First-principles data

LiInS2 (Pna21); r2SCAN; calculated band gap: 2.65 eV; vs lab value: band gap 3.59 eV (298 K)
Na5MnO4 (Pmn21), spins ferromagnetic; HSEsol; calculated band gap: 2.77 eV